DFT results

Calculations on the H3O⁺-assisted aqueous hydrolysis of the Ge-O bond in the Ge silicate cluster GeF3-OSi(OH)3 (with 3 extra explicit water molecules and 1 M etchant, via an associative route) with ωB97M-V/SMD//B3LYP-D4 (remark: this method missed its lab check; in ωB97M-V/SMD it lies below a neighboring minimum, so is no barrier from that side) yield a TS3 free energy referenced to the free reactants (H transfer, 25 °C) of -9.4 kJ mol⁻¹. Calculations on the Sn_4 cluster on α-cristobalite SiO2(101) (2.4 OSiMe3/nm², 2.4 OH/nm²) (lowest-energy structure lying parallel to the surface) with r2SCAN+rVV10 yield a shortest intracluster Sn–Sn distance of 2.81 angstrom, a shortest bond length to surface H of 3.16 angstrom, a q_B(cluster) of 0.08 e, a cluster-projected net spin moment, Hirshfeld scheme of 0.0 μB and a metal–support adhesion energy of the whole cluster, with the free cluster held in its adsorbed shape (positive if bound) of 0.43 eV. With B2GP-PLYP-D3(BJ)//ωB97X-D3(BJ), we obtain for gaseous CoF(iPr-amd) (name: (N,N'-diisopropylacetamidinato)fluorocobalt) (remark: not checked against measurements; a ground state's spin is unsure) an adiabatic ionisation energy of 7.66 eV. Calculations on a free-standing 0.38 nm thick (111) film of TaN (space group Fm-3m) (3 atomic layers, both faces Ta-terminated, 300 K, current along [10-1], by projection on atomic spheres) with r2SCAN meta-GGA yield a relative contribution of atomic layer 1 from the top (tantalum) to the ballistic conductance of 44.7 % and a relative contribution of atomic layer 2 from the top (nitrogen) to the ballistic conductance of 10.5 %. With RPBE + harmonic transition-state theory on rescaled r2SCAN geometries and vibrations, we obtain for Cl diffusing interstitially in trinickel silicide (space group Pm-3m, No. 221) (HCl and H2 partial pressures of 1 bar each, dilute-solution approximation, compound formation neglected) (remark: not checked against measurements; the small cell strains the interstitial, raising its energy; the small cell strains the saddle, raising its energy; reaching this path from the most stable site may cost more) a log10 permeability in atoms/(m·s) at 100 °C of -80.0, a log10 permeability in atoms/(m·s) at 400 °C of -36.7 and a log10 permeability in atoms/(m·s) at 800 °C of -16.5. With PBEsol on r2SCAN geometries, we obtain for substitutional Hf on the Ru site in amorphous Ru70Ta30 (averaged over sites) (remark: not checked against measurements; a learned potential made the glass) an E_sub (vs. bulk Hf and bulk Ru) of -0.04 eV. Calculations on the C-vacancy pair (C_Ge–V_Ge) in germanium (at the measured lattice, charge -2, spin 1, about Cs symmetry, nucleus: C with 3 Ge at 1.99 to 2.00 Å, part of the defect and with the most spin) with r2SCAN on HSE06 geometries (remark: in a test radical the isotropic part was over 25% off the all-electron value) yield a ¹³C isotropic hyperfine parameter a_iso of 69.8 MHz and a dipolar ¹³C hyperfine coupling constant T (A∥ = a_iso + 2T) of 25.4 MHz. With LAK on r2SCAN geometries, we obtain for an O atom (bonded to 4 Zn at 1.91 to 2.09 Å) in non-crystalline In-Zn oxide of metal composition In:Zn = 1:5 (undefected host, quenched structure no. 3) (remark: such values missed their lab check; a learned potential made the glass) a nuclear quadrupole coupling constant C_Q of ¹⁷O of 2.56 MHz. Calculations on an F atom (in F4W; bonded to W, and to W of the surface; F-W 1.98 Å, F-surface W 2.27 Å; one of 2 alike) of the adsorbed product of the step WF5* → WF4* + F* (earlier: WF6 dissociates at its bond to F) on clean W(110) (adsorbate coverage of 0.88 per nm²) with PBEsol ΔSCF on r2SCAN+rVV10 geometries (remark: its lab check passed, but had no case like this; the product may have lower forms) yield a F 1s binding energy (referenced to the Fermi level, calibrated to one measured line) of 684.97 eV. With RPBE, we obtain for an ordered alloy with indium at a site fraction x = 1/4 on the gallium sublattice of gallium nitride (space group P63mc, No. 186) (wurtzite, charge-neutral Ga3InN4 cell, space group P3m1, In occupying entire (0001) planes, (10-10)[-12-10] shear with all other stress components relaxed) (remark: not checked against measurements; earlier instabilities weren't tested) an ideal shear strength τ_max (first peak of true stress vs. strain) of 14.5 GPa, a critical engineering shear strain at the stress peak of 28 % and a Δτ_ideal/τ_ideal(pure host) of -21.8 %. Calculations on an O atom (neighbours Ga at 1.79 Å (which has 4 O), Ga at 1.88 Å (4 O), Zn at 1.94 Å (4 O)) in amorphous Ga-Zn oxide (Ga:Zn = 2:1) (defect-free, quenched sample 8) with r2SCAN meta-GGA (remark: not checked against measurements; a learned potential made the glass) yield an O 1s XPS binding energy shift (initial-state approximation) referenced to the mean of all O sites in the defect-free film of -0.11 eV. With HISS, we obtain for V_O in amorphous In-Zn-O (In:Zn = 2:1 at. ratio) (Fermi level at the conduction band minimum (CBM), statistics over 23 possible electron trap sites) (remark: a learned potential made the glass; not checked against measurements) a fraction of sites for which q = +2 is the stable charge state of 65 % and a fraction of sites for which q = 0 is the stable charge state of 35 %.